{"compound": "YPdAu4", "space_group": "R3m, no. 160", "method": "DFT-LDA", "N(E) within ~0.4 eV of EF [states/eV per atom]": 0.420}
{"compound": "Ag2AlF5", "system": "(010) film, about 14 Å thick (on the ordered crystal's own axes), with Cl for the outermost F", "method": "HSE06 hybrid DFT", "calculated smallest valence-to-conduction band gap at the same k-point [eV]": 2.738}
{"compound": "Tl2PdCl3Br", "space_group": "Amm2", "system": "Cd substituting for Tl, 1 in 8", "method": "r2SCAN meta-GGA", "a-axis length [angstrom]": 4.185, "cell parameter along the b axis [angstrom]": 10.63, "unit cell dimension c [angstrom]": 9.663, "average distance from the impurity site to the 8 nearest atoms [angstrom]": 2.942, "change in cell volume per atom [%]": -3.596}
{"compound": "Y3Sc2", "system": "(001)-oriented slab, film thickness ca. 8 Å, Miller–Bravais indices {11-21} in the hexagonal parent, La substitution at the outermost Sc positions", "method": "DFT-LDA", "N(E) within ~0.2 eV of EF [states/eV per atom]": 1.766}
{"compound": "RuCo2PtAl4", "system": "(11-20)-oriented slab, around 8 Å thick, {110} surface in the parent cubic setting, substitutional Ge on the outermost Al sites", "method": "DFT (PBEsol)", "workfunction [eV]": 4.9}
{"compound": "NbMo2Se6", "system": "neutral vacancy on the Se sublattice (next to 3 Mo) in a sheet, calculated in a cell of 27 atoms", "method": "r2SCAN meta-GGA", "remark": "doubtful: the moment doesn't fit the electron count, so bands are partly filled on this k-mesh", "net spin magnetic moment per cell [μ_B]": 0.761, "largest atomic spin magnetic moment [μ_B]": 0.148}
{"compound": "Y5AgIn4", "space_group": "P4/mmm, no. 123", "system": "Ge substitutional on In (14-fold site), substituted fraction x = 1/16", "method": "DFT (PBEsol)", "N(E) within ~0.4 eV of EF [states/eV per atom]": 0.699}
{"compound": "BiSb2GaTe6", "space_group": "P1, no. 1", "method": "BEEF-vdW", "remark": "doubtful: the cell's symmetry or starting geometry may have kept it from a lower structure", "N(E) within ~0.4 eV of EF [states/eV per atom]": 0.282}